[r²SCAN] Sr₂CaInN [P4/mmm]: density of states within about 0.4 eV of the Fermi level = 0.778 states/eV per atom